Simulation summary

BaAu$_{2}$NbS$_{4}$ [P2$_{1}$] by DFT-r2SCAN => density 6.30 g/cm³, energy relative to competing phases 42 meV atom⁻¹, cohesion energy 4.50 eV atom⁻¹, total DOS at the Fermi energy 0.33 per eV per atom
Zn$_{2}$SnSb$_{2}$Te [P3m1] by r2SCAN+rVV10 => enthalpy of formation -0.2 eV atom⁻¹
Sc$_{2}$NiPt [Fm$\bar{3}$m] by derived from VASP (r2SCAN) and from the RPA on formation and cohesion (on r2SCAN's orbitals) => unsigned error in the DFT E$_{form}$ relative to RPA 0.03 eV atom⁻¹
BiScO$_{2}$ [P$\bar{3}$] by r2SCAN+rVV10 => density 7.02 g/cm³, energy relative to competing phases 92 meV atom⁻¹, cohesion energy 5.75 eV atom⁻¹, total DOS at the Fermi energy 0.08 per eV per atom
RhVO$_{4}$ (rhodium vanadate) [P$\bar{1}$] by DFT-r2SCAN => net spin moment 0.0 μ_B/atom
Mn7SF12 [P1] by r2SCAN+U+rVV10 => stabilization energy of the most stable spin configuration found, collinear or not, relative to the trial's own configuration 4.7 meV per magnetic atom, non-collinear energy gain ΔE at fixed cell and atomic positions 0.0 meV per magnetic atom, noncollinear (NCL) energy gain ΔE vs. the lowest collinear (CL) state 0.0 meV per magnetic atom, E(lowest coplanar or collinear) − E(noncoplanar) 0.0 meV per magnetic atom, ΔE = E(FM) − E(lowest order, noncollinear included) 20 meV per magnetic atom, magnetization allowing for noncollinear spins 0.21 T
WFe$_{2}$ [P6$_{3}$/mmc] by DFT-r2SCAN => self-consistent r2SCAN anisotropy field -7.3 T, self-consistent magnetic hardness factor κ at the r2SCAN level 0.00, upper bound on the magnetic energy product calculated self-consistently with r²SCAN 0 kJ/m³, magnetization μ_0M (r2SCAN) 1.56 T
HfTiMn3Si [R3m] by DFT-r2SCAN => bulk modulus B$_{0}$ 107 GPa